1. Ta2W3VC6 [Cm]: PBEsol formation energy -0.2 eV per atom
2. Li2GdIn [Fm-3m]: PET-OMat-S (machine-learned potential) formation energy -0.3 eV per atom
3. WC-type NbN: BLYP (remark: doubtful: it includes the strain energy of another functional's geometry) formation energy -1.0 eV per atom; vs experiment: NbN (hexagonal): formation enthalpy -56.8 kcal/mol
4. TiCoCuAl [P4mm]: PBE formation energy -0.4 eV per atom
5. Ti2HfMoC4 [P2/m]: optB86b-vdW formation energy -0.8 eV per atom
6. Ba2BiNbO6 [P4/mmm]: PBE formation energy -2.3 eV per atom
7. V2Mn3CoGa2 [R3m]: PBE (remark: doubtful: it includes the strain energy of another functional's geometry) formation energy -0.2 eV per atom
8. HgSnBi2 [R3m]: r²SCAN (remark: doubtful: it includes the strain energy of another functional's geometry) formation energy 0.1 eV per atom
9. PbSi5C2Ge4 [Cm]: PET-OMat-S (machine-learned potential) formation energy 0.3 eV per atom
10. Ba2NbZrO6 [P4/mmm]: PBEsol formation energy -3.2 eV per atom
11. Li2TaNbO6 [P4/mmm]: PBEsol formation energy -2.6 eV per atom
12. FeMoPPb [Pm]: vdW-DF-C09 formation energy 0.0 eV per atom
13. AuVO2 [R-3m], spins ferromagnetic: PBE+D3(BJ) formation energy -1.5 eV per atom
14. Nb4AlN5 [R-3m]: MACE-MPA-0 (machine-learned potential) formation energy -1.0 eV per atom
15. KLiH2O2 [Pm]: PBE (remark: doubtful: it includes the strain energy of another functional's geometry) formation energy -1.4 eV per atom
16. TlAgI2 [P4/mmm]: PBEsol formation energy -0.3 eV per atom
17. K2Mg5Sn3 [I4/mmm]: LDA formation energy -0.3 eV per atom
18. ZrHfSi2O8 [Imm2]: r²SCAN formation energy -3.2 eV per atom
19. TaNbN2 [Imm2]: AM05 (remark: doubtful: it includes the strain energy of another functional's geometry) formation energy -1.3 eV per atom
20. CuSnP2 [I-42d]: PBE formation energy 0.0 eV per atom
21. TiTaNb2Rh4 [Amm2]: PBE (remark: doubtful: it includes the strain energy of another functional's geometry) formation energy -0.5 eV per atom
22. Fe7Co6Ni [P2/m]: PET-OMat-S (machine-learned potential) formation energy 0.0 eV per atom
23. MgSn2O5 [Cmcm]: PBE (remark: doubtful: it includes the strain energy of another functional's geometry) formation energy -1.9 eV per atom
24. NbVO5 [Pmn21]: r²SCAN formation energy -2.7 eV per atom